Calculated properties

bare α-Al2O3(1-102), surface O atom (bonded to H and 3 Al; donating an H bond to Cl; 0.1 Å above the adsorbate-free surface's top heavy atom) beside reacted HCl (split into Cl (on Al) and H (on O)), coverage 0.82 per nm² | r2SCAN+rVV10 (remark: other products may be lower) | bond length O-H 0.99 Å | shortest bond length O-Al 1.85 Å | longest bond length O-Al 2.17 Å | hydrogen-bond length from H to its acceptor (donated to Cl) 2.05 Å